When a bilayer of GaSe-type Ga2SSe (S-Ga-Ga-Se from the bottom) on H-MoTe2 in AbA CaaC stacking (stacking order: bottom → top, anions: uppercase, in-plane lattices: strained to match) is calculated with r2SCAN+rVV10 (remark: not checked against measurements), the energy relative to AbA BccB stacking is 9.87 meV per unit cell, the d_int (distance between the layers' facing atomic planes) is 3.432 angstrom, the potential step ΔV (upper minus lower vacuum) is 276.1 mV, the interlayer C-mode frequency (rigid-layer approximation) is 12.6 cm^-1, the LB mode frequency (rigid-layer approximation) is 24.6 cm^-1 and the areal density of electrons transferred from the bottom to the top layer is -1.24 ×10¹² cm⁻².